First-principles data

| Compound | Space group | System | Method | Remark | Result |
|---|---|---|---|---|---|
| orthorhombic K2TiAs2 | Ibam | niobium-on-titanium substitution, 1/6 substitution | HSE12 | - | calculated E_gap (HOMO-LUMO) 0.638 eV; net μ_spin per cell 1 μB; largest single-site spin moment (m_max) 0.413 μB |
| rhombohedral Mg3Pb4S3Se4 | R3m | tin-on-lead substitution (site 2 of 4), 25% Sn doping | AM05 | - | calculated E_gap (HOMO-LUMO) 0.172 eV |
| orthorhombic Ga4NPAs2 | Amm2 | neutral arsenic vacancy, 32 atoms per supercell | HSE06 hybrid DFT | - | calculated E_gap (HOMO-LUMO) 0.000 eV |
| WMo3S6Te2 | P3m1 | Fe substituting for Mo (site 1 of 3), 1 in 9 | HISS | doubtful: the moment doesn't fit the electron count, so bands are partly filled on this k-mesh | calculated E_gap (HOMO-LUMO) 0.000 eV; net μ_spin per cell 3 μB; largest single-site spin moment (m_max) 3.041 μB |
| rhombohedral NaNiAsO4 | R-3 | tin-on-arsenic substitution, 1/6 substitution | DFT (PBEsol) | - | calculated E_gap (HOMO-LUMO) 0.032 eV |
| rhombohedral HgZn3S3Te | R3m | neutral sulfur vacancy (site 3 of 3), 32 atoms per supercell | OFR2 | - | calculated E_gap (HOMO-LUMO) 0.000 eV |
| tetragonal Fr3LuF6 | I4/m | neutral fluorine vacancy (6-fold site), 30 atoms per supercell | DFT (PBEsol) | - | calculated E_gap (HOMO-LUMO) 0.000 eV |
| triclinic In3BAs2Sb2 | P1 | iron-on-indium substitution (site 1 of 3), 1/12 substitution | r2SCANh | doubtful: the moment doesn't fit the electron count, so bands are partly filled on this k-mesh | calculated E_gap (HOMO-LUMO) 0.000 eV; net μ_spin per cell 4 μB; largest single-site spin moment (m_max) 3.386 μB |
| rhombohedral Sr2TeBr2 | R-3m | neutral interstitial hydrogen atom, 35 atoms per supercell | ωB97X | - | calculated E_gap (HOMO-LUMO) 6.240 eV; net μ_spin per cell 1 μB; largest single-site spin moment (m_max) 0.310 μB |
| monoclinic HgZnSSe | Cm | neutral sulfur-on-selenium antisite defect (site 3 of 3), 48 atoms per supercell | vdW-DF2 | - | calculated E_gap (HOMO-LUMO) 0.000 eV |
| CuBS2 | I-42d | Ge substituting for Cu, 1 in 8 | HSE06 hybrid DFT | - | calculated E_gap (HOMO-LUMO) 0.000 eV |
| cubic MgLa4Ru | F-43m | - | r2SCAN+rVV10 | - | calculated E_gap (HOMO-LUMO) 0.000 eV |
| tetragonal Zn2GeSiN4 | I-42m | carbon-on-nitrogen substitution, 1/16 substitution | r2SCAN+D3(BJ) | - | calculated E_gap (HOMO-LUMO) 0.112 eV |
| hexagonal HgZnTe2 | P63mc | aluminum-on-zinc substitution, 1/8 substitution | DFT-LDA | - | calculated E_gap (HOMO-LUMO) 0.000 eV |
| W3MoS5Te3 | P3m1 | Se substituting for Te (site 1 of 3), 1 in 9 | HSE06 hybrid DFT | - | calculated E_gap (HOMO-LUMO) 0.051 eV |
| orthorhombic CuGeO3 | Pmma | antimony-on-germanium substitution, 12.5% Sb doping | r2SCAN50 | not the ground state | calculated E_gap (HOMO-LUMO) 3.494 eV; net μ_spin per cell 7 μB; largest single-site spin moment (m_max) 0.870 μB |
| monoclinic YCoF5 | C2/c | sulfur-on-fluorine substitution (2-fold site), 1/20 substitution | HSE12s | - | calculated E_gap (HOMO-LUMO) 2.486 eV; net μ_spin per cell 13 μB; largest single-site spin moment (m_max) 2.794 μB |
| monoclinic ZrVO4F | C2/m | hafnium-on-vanadium substitution, 1/4 substitution | v2-sregTM | - | calculated E_gap (HOMO-LUMO) 1.087 eV |
| rhombohedral Ga7AlAs8 | R3 | indium-on-gallium substitution (site 3 of 3), 1/14 substitution | HSE06 hybrid DFT | - | calculated E_gap (HOMO-LUMO) 0.159 eV |
| cubic SrTiO3 | - | tellurium-on-titanium substitution, 1/7 substitution | DD-PBE0 | - | calculated E_gap (HOMO-LUMO) 1.901 eV |
| triclinic Hg5ZnSeTe5 | P1 | bromine-on-tellurium substitution (site 2 of 5), 1/15 substitution | HSE06 hybrid DFT | - | calculated E_gap (HOMO-LUMO) 0.000 eV |
| monoclinic In3Al3N5P | Cm | germanium-on-aluminum substitution (site 2 of 3), 1/9 substitution | rVV10 | - | calculated E_gap (HOMO-LUMO) 0.000 eV |
| GaAl6N3P4 | R3m | neutral Al vacancy (site 5 of 6), 42-atom cell | optB88-vdW | - | calculated E_gap (HOMO-LUMO) 0.000 eV |
| In2Al2AsSb3 | Cm | neutral As-on-In antisite (site 1 of 4), 48-atom cell | DFT (PBEsol) | doubtful: it relaxed to a cell whose proportions differ from the given one's by over 8% | calculated E_gap (HOMO-LUMO) 0.000 eV |